{"compound": "double perovskite Sr2GdSbO6", "method": "r²SCAN", "distance to the next valence band of its spin [eV]": 0.02}
{"compound": "ScAgGe", "space_group": "Pnma, No. 62", "method": "r²SCAN", "absorption of a small sphere in water (400 to 700 nm) [μm²/μm³]": 13, "absorption of a small sphere in water (700 to 1350 nm) [μm²/μm³]": 2.9}